First-principles data

Crystal, Space group, Case, Theory, Remark, Result
monoclinic C6H7NO3, P2_1/m, at p = 1.5 GPa, r²SCAN+D3(BJ), doubtful, harmonic mean of the directional hole effective masses 2.237 m0
monoclinic As5PSc6, C2/m, -, r2SCAN, -, enthalpy of formation -1.62 eV/atom